| Formula | Symmetry | Case | Method | Remark | Result |
|---|---|---|---|---|---|
| TaNi | Pm-3m, cubic | - | optB88-vdW | doubtful | average electron speed at the Fermi level 3.363 10⁵ m/s |
| Mo2GaC | P-6m2, hexagonal | under +0.75% shear between [1-100] and [11-20] | MS0 | - | average electron speed at the Fermi level 3.825 10⁵ m/s |
| CaZn | Cmcm, orthorhombic | under +2.4% shear between [100] and [010] | PBEsol | doubtful | average electron speed at the Fermi level 4.464 10⁵ m/s |
| PdS | P63/mmc | -2% biaxial strain in the (0001) plane | PBEsol | doubtful | average electron speed at the Fermi level 3.359 10⁵ m/s |
| HfZrN2 | P-6m2, hexagonal | P3m1 starting geometry | revTPSS | doubtful | average electron speed at the Fermi level 4.781 10⁵ m/s |
| Fe3Ni | R-3m, rhombohedral | - | r2SCAN | - | average electron speed at the Fermi level 4.691 10⁵ m/s; spin polarization near EF -52.66 %; GH 85.45 GPa; polycrystalline Young's modulus (Hill) 222.5 GPa; elastic stiffness coefficient c11 331.2 GPa; elastic stiffness coefficient c12 150.4 GPa |
| HfNb2Cu | P4/mmm, tetragonal | - | HSE06 | doubtful | average electron speed at the Fermi level 4.834 10⁵ m/s |
| IrCo3 | C2/m, monoclinic | - | r2SCAN | - | average electron speed at the Fermi level 3.795 10⁵ m/s; spin polarization near EF -54.47 %; largest atomic spin magnetic moment 2.008 μB |
| PtCu3 | Pm-3m | +1.5% uniaxial strain along [110] | PBEsol | doubtful | average electron speed at the Fermi level 5.137 10⁵ m/s |
| AuCu3-type YTl3 | Pm-3m | - | LDA | - | average electron speed at the Fermi level 7.364 10⁵ m/s |
| L12 PtCo3 | - | - | PBEsol | doubtful | average electron speed at the Fermi level 3.050 10⁵ m/s |
| TaN | P63mc | - | LDA (VWN) | doubtful | average electron speed at the Fermi level 2.868 10⁵ m/s |
| V2Cu | Fmmm, orthorhombic | ε_biax = +2.4% in the (001) plane | r2SCAN | - | average electron speed at the Fermi level 3.427 10⁵ m/s; strain energy Es 10.72 meV per atom; mean in-plane normal stress in the tension-positive convention 5.947 GPa |
| BaZrN2 | R-3m, rhombohedral | ε_biax = +0.8% in the (10-10) plane | LDA | - | average electron speed at the Fermi level 3.039 10⁵ m/s |
| Ta3Al | P4/mmm, tetragonal | - | PBEsol | doubtful | average electron speed at the Fermi level 3.519 10⁵ m/s |
| L12 Cu3Au | - | - | LDA | doubtful | average electron speed at the Fermi level 8.614 10⁵ m/s |
| InBi | P4/mmm | at 2 GPa | TASK | doubtful | average electron speed at the Fermi level 9.738 10⁵ m/s |
| Pt2AuAl | P4/mmm | - | MS1 | doubtful | average electron speed at the Fermi level 9.885 10⁵ m/s |
| SrAgSn | P-6m2 | - | PBEsol | doubtful | average electron speed at the Fermi level 7.818 10⁵ m/s |
| CdZr2Mo | P4/mmm | - | vdW-DF-C09 | doubtful | average electron speed at the Fermi level 3.638 10⁵ m/s |
| AuCu I | - | [110] axis strained uniaxially by +0.8% | rev-vdW-DF2 | doubtful | average electron speed at the Fermi level 9.170 10⁵ m/s |
| Zr2SnB | R-3m, rhombohedral | - | TASK | doubtful | average electron speed at the Fermi level 6.602 10⁵ m/s |
| TiNbMn2 | P4/mmm, tetragonal | at the lattice parameters of HfNbMn2 | PBEsol | doubtful | average electron speed at the Fermi level 3.666 10⁵ m/s |
| Mn2CoPt | P4/mmm | - | LDA | doubtful | average electron speed at the Fermi level 3.573 10⁵ m/s |
| Y2FeAu | P4/mmm, tetragonal | ε_biax = -0.75% in the (001) plane | PBEsol | - | average electron speed at the Fermi level 3.625 10⁵ m/s; mean in-plane normal stress in the tension-positive convention 0.649 GPa |
| Sr2PtZn | R3m, rhombohedral | - | optB86b-vdW | doubtful | average electron speed at the Fermi level 4.350 10⁵ m/s |
| TaZnGa2 | P4/mmm, tetragonal | at the lattice parameters of TaZnAl2 | LDA | doubtful | average electron speed at the Fermi level 6.053 10⁵ m/s |
| LaYMgAl | P4mm, tetragonal | at the lattice parameters of LaYAgAl | LDA | doubtful | average electron speed at the Fermi level 2.187 10⁵ m/s |
| ZrPo | P63/mmc, hexagonal | [1-100] axis strained uniaxially by +1% | MS1 | doubtful | average electron speed at the Fermi level 3.773 10⁵ m/s |
| NbAu2 | P6/mmm, hexagonal | ε_biax = -3% in the (11-20) plane | rev-vdW-DF2 | doubtful | average electron speed at the Fermi level 5.584 10⁵ m/s |
| EuNi | Cmcm | on the lattice of EuPd | optPBE-vdW | - | average electron speed at the Fermi level 0.425 10⁵ m/s; spin polarization near EF 92.07 %; largest atomic spin magnetic moment 6.565 μB |
| L12 LaSn3 | Pm-3m | - | LDA (VWN) | - | average electron speed at the Fermi level 6.079 10⁵ m/s |